| Compound | Case | Theory | Remark | Result |
|---|---|---|---|---|
| amorphous InGaZnO₄ | O atom (bonded to 2 Ga and 2 Zn; 2.67 Å from the defect) at interstitial H (charge -1; as a hydroxyl; nearest metals Ga at 2.4 Å, Ga at 2.6 Å, Zn at 2.9 Å, In at 2.9 Å and Zn at 3.0 Å) | LAK on r²SCAN geometries | such values missed their lab check; a learned potential made the glass; it may ionize in a larger cell; metals trap two of the electrons, and in HSE06 such forms are almost never as stable as charge +1; includes a lasting rearrangement of the glass | ¹⁷O QCC (C_Q) -3.13 MHz |
| In-Ga-Zn oxide (amorphous, 3:1:1 metal atomic ratio) | O atom (bonded to 1 Ga and 2 Zn; 1.65 Å from the defect) at interstitial H (charge +1; as a hydroxyl; nearest metals Zn at 2.4 Å, Zn at 2.4 Å, In at 2.6 Å, Zn at 2.8 Å and Zn at 2.9 Å) | r2SCAN meta-GGA | such values missed their lab check; a learned potential made the glass | ¹⁷O QCC (C_Q) -3.80 MHz; asymmetry η_Q of the quadrupole coupling tensor 0.70 |
| In-Ga-Zn oxide (amorphous, 10:1:1 metal atomic ratio) | O atom (bonded to 2 In and 1 Zn at 2.01 to 2.17 Å), quenched, defect-free, sample ID 2 | HSE06 on r²SCAN geometries | such values missed their lab check; a learned potential made the glass | ¹⁷O QCC (C_Q) 3.38 MHz |
| In-Ga-Zn oxide (amorphous, 2:1:1 metal atomic ratio) | O atom (bonded to 1 In, 1 Ga and 2 Zn; 2.73 Å from the defect) at an O vacancy holding two H (charge 0; as two H on metals; the missing O was bonded to 2 In and 2 Zn; nearest metals Zn at 2.0 Å, In at 2.1 Å, In at 2.2 Å, Zn at 2.5 Å and Zn at 3.4 Å) | r2SCAN meta-GGA | such values missed their lab check; a learned potential made the glass | ¹⁷O QCC (C_Q) 1.74 MHz; asymmetry η_Q of the quadrupole coupling tensor 0.74 |
| a-InZnO (In:Zn = 1:2) | O atom (bonded to 1 In and 3 Zn; 3.08 Å from the defect) at interstitial H (charge -1; as H on metal; nearest metals Zn at 1.6 Å, In at 2.0 Å, Zn at 2.3 Å, Zn at 2.8 Å and In at 3.3 Å) | HSE06 on r²SCAN geometries | such values missed their lab check; a learned potential made the glass; usually not the lowest form at this charge | ¹⁷O QCC (C_Q) -1.63 MHz |
| a-InGaO (In:Ga = 1:1) | O atom (bonded to 2 In and 1 Ga; 3.91 Å from the defect) at an O vacancy holding two H (charge 0; as two H on metals; the missing O was bonded to 1 In and 2 Ga; nearest metals Ga at 1.9 Å, Ga at 2.0 Å, In at 2.2 Å, In at 3.2 Å and Ga at 3.2 Å) | LAK on r²SCAN geometries | such values missed their lab check; a learned potential made the glass | ¹⁷O QCC (C_Q) 4.78 MHz |
| In-Ga-Zn oxide (amorphous, 1:3:2 metal atomic ratio) | O atom (bonded to 1 In and 2 Zn at 1.92 to 2.05 Å), quenched, defect-free, sample ID 7 | r²SCAN with semicore states | such values missed their lab check; a learned potential made the glass | ¹⁷O QCC (C_Q) -3.46 MHz |
| amorphous In-Ga-Zn oxide (In:Ga:Zn = 1:1:4) | O atom (bonded to 2 In, 1 Ga and 1 Zn; 2.98 Å from the defect) at an O vacancy holding one H (charge +1; as H on metal; the missing O was bonded to 1 In and 3 Zn; nearest metals Zn at 1.9 Å, Zn at 1.9 Å, Zn at 1.9 Å, In at 2.4 Å and Zn at 3.4 Å) | HSE06 on r²SCAN geometries | such values missed their lab check; a learned potential made the glass | ¹⁷O QCC (C_Q) 2.25 MHz |
| In-Ga-Zn oxide (amorphous, 1:1:2 metal atomic ratio) | O atom (neighbours Ga at 1.80 Å (which has 4 O), Zn at 1.87 Å (4 O), Zn at 1.96 Å (3 O); 2.47 Å from the defect) at an O vacancy holding one H (charge +1; as H on metal; the missing O was bonded to 1 In, 1 Ga and 2 Zn; nearest metals In at 2.0 Å, Zn at 2.3 Å, Zn at 2.4 Å, Ga at 2.7 Å and Zn at 3.5 Å) | r2SCAN meta-GGA | such values missed their lab check; a learned potential made the glass; includes a lasting rearrangement of the glass | ¹⁷O QCC (C_Q) 4.93 MHz; asymmetry η_Q of the quadrupole coupling tensor 0.47 |
| a-InZnO (In:Zn = 1:1) | O atom (bonded to 3 In and 1 Zn; 3.35 Å from the defect) at an O vacancy (charge +2; the missing O was bonded to 3 In and 1 Zn; nearest metals Zn at 2.1 Å, In at 2.2 Å, In at 2.5 Å, In at 2.7 Å and Zn at 3.4 Å) | HSE06 on r²SCAN geometries | such values missed their lab check; a learned potential made the glass | ¹⁷O QCC (C_Q) -5.04 MHz |
| a-InGaO (In:Ga = 3:1) | O atom (bonded to 3 In and 1 Ga; 3.70 Å from the defect) at an O vacancy holding two H (charge 0; as two H on metals; the missing O was bonded to 1 In and 2 Ga; nearest metals Ga at 1.8 Å, In at 2.2 Å, Ga at 2.5 Å, Ga at 2.9 Å and Ga at 3.5 Å) | HSE06 on r²SCAN geometries | such values missed their lab check; a learned potential made the glass | ¹⁷O QCC (C_Q) -2.64 MHz |